DFT results

## GaAl7N8 in Cm, argon in an interstitial position (Ar_i), an ordered alloy
DD-RSH-CAM results
remark: the guest may have taken a host atom's site; this charge state isn't settled
closest argon–aluminum distance, charge state +3: 2.43 Å